hydroxylated α-cristobalite SiO2(101) (single silanols, 4.9 OH/nm²), band of the Si-O stretch of OH bonded to Si (mixed with the bend of OH bonded to Si; motion of the slab's own bonds; 4 modes per cell) at the reacting site before the step O-H* + Ru(EtCp)(dmpd) → O-Ru(EtCp)* + Hdmpd (dmpd = 2,4-dimethylpentadienyl), A_cell = 1.6 nm² | rev-vdW-DF2 (remark: not checked against measurements) | IR intensity per cell from the dynamic dipole normal to the surface 320 km/mol
H/Si(110) (H-capped everywhere but the reacting site), band of the Si-H stretch of SiH bonded to Si (one mode per cell) at the reacting site after the step SiH2CH3* → SiH* + CH4(g) (at two bonded surface atoms (Si-SiH2CH3 and Si-H)), A_cell = 1.3 nm² | DFT-PBEsol (remark: not checked against measurements; the product may have lower forms) | IR intensity per cell from the dynamic dipole normal to the surface 5.8 km/mol